DFT results

| formula | space group | case | lab value | functional | remark | result |
|---|---|---|---|---|---|---|
| NbRh5 | Cmmm | - | - | DFT-PBEsol | - | D(E) averaged from about 0.2 eV below to about 0.2 eV above EF 0.805 states/eV per atom; VRH shear modulus G 157.2 GPa; VRH Young's modulus 397.5 GPa; Voigt-Reuss-Hill Poisson ratio ν_VRH 0.265; aggregate compressional wave velocity VP 6.399 km/s; S-wave velocity of the polycrystalline material 3.621 km/s |
| gamma-germanium(IV) nitride | - | W_Ge (6-fold site), 1 in 24 | - | DFT-r2SCAN | - | cell spin magnetic moment 2 μ_B |
| PdGdKO3 (100) | C2/m | 18.8 Å film | - | DFT-r2SCAN | - | total magnetic moment per atom 1.2 μ_B/atom |
| Al3RhHf2 | R-3m | Au_Rh, 1 in 4 | - | DFT-r2SCAN | - | D(E) averaged from about 0.4 eV below to about 0.4 eV above EF 0.663 states/eV per atom |
| Mo2VO6 | P42/mnm | - | - | DFT-HSE06 | - | D(E) averaged from about 0.4 eV below to about 0.4 eV above EF 0.120 states/eV per atom; spin polarisation of the electronic states near the Fermi level -16.38 %; maximum site-projected spin moment 1.351 μ_B |
| SnAgPd4 (100) | C2/m | 16.8 Å film | - | DFT-r2SCAN | - | average nearest-neighbor distance 2.768 Å; film thickness t from the outermost nuclear positions 15.40 Å; shortest interatomic distance d_min 2.729 Å |
| Zn2Au2Ba3P4 | P-3m1 | neutral P_Au, 33-atom cell, from the pure elements | - | DFT-HSE06 | doubtful: it includes the strain energy of another functional's geometry | defect formation energy 1.3 eV |
| Ba3O2 (110) | I41md | 10.9 Å film | - | DFT-PBEsol | - | D(E) averaged from about 0.2 eV below to about 0.2 eV above EF 0.544 states/eV per atom |
| Ge5Te6 | C2/m | - | - | r²SCAN+rVV10 | - | D(E) averaged from about 0.4 eV below to about 0.4 eV above EF 0.439 states/eV per atom |
| Ba2NiF6 | - | (0001) film, about 9 Å thick (on the ordered crystal's own axes) | - | TASK | - | total magnetic moment per atom 0.2 μ_B/atom |
| pyrite-type PbO2 | Pa-3 | In substituting for Pb, 1 in 8 | - | DFT-PBEsol | - | cell spin magnetic moment 1.031 μ_B; maximum site-projected spin moment 0.097 μ_B |
| Cd2MgSe3 | Imm2 | neutral V_Cd, 30-atom cell | - | DD-PBE0 | doubtful | cell spin magnetic moment 2 μ_B |
| selenium (111) | Pm-3m | 12.9 Å film | Se (P3121): mean surface energy 0.291 J/m² (sessile drop) | DFT-PBEsol | - | surface energy γ 0.4 J/m^2 |
| IrHgCl6 | C2 | atomically thin sheet, 1 layer | - | BEEF-vdW | doubtful: the average over energy may be far from the value at the Fermi level itself, and can even change the other way | D(E) averaged from about 0.2 eV below to about 0.2 eV above EF 0.740 states/eV per atom |
| Bi5SbTe4S5 | Cm | - | - | rev-vdW-DF2 | - | energy of mixing ΔE_mix (reference states: Bi5SbTe9 and Bi5SbS9, both in space group Cm) 23.63 meV per atom |
| Ga5PAs3Sb (010) | Imm2 | 8.1 Å film | - | r²SCAN+D3(BJ) | - | valence band maximum below the vacuum level 4.9 eV |
| Ir2EuSi2 (100) | I4/mmm | 4.1 Å film | - | DFT-PBEsol | - | total magnetic moment per atom 1.4 μ_B/atom |
| CoIrTi4 | P4/mmm | - | - | DFT-HSE06 | - | theoretical band gap 0.0 eV |
| Os3ZrB2 | P6/mmm | - | - | DFT-PBEsol | - | formation enthalpy -0.3 eV per atom |
| rock-salt yttrium mononitride | - | Re_Y, 1 in 16 | - | DFT-r2SCAN | doubtful | maximum site-projected spin moment 1.387 μ_B |
| RuMo8 (110) | I4/mmm | 19.8 Å film | - | r²SCAN+SOC | - | WF 4.8 eV |
| Zn3YCa2 (110) | P4/mmm | 10.1 Å film | - | DFT-PBEsol | - | WF 3.3 eV |
| 14H-lead(II) iodide | P3m1 | atomically thin sheet, 3 layers | - | r²SCAN+rVV10 | - | average nearest-neighbor distance 3.237 Å; vertical distance between the top and bottom atoms 17.95 Å; average spacing between neighboring layers 7.089 Å |
| CaAgAl6 | P4/mmm | neutral Ca vacancy, 32-atom cell | - | DFT-r2SCAN | - | D(E) averaged from about 0.4 eV below to about 0.4 eV above EF 0.262 states/eV per atom |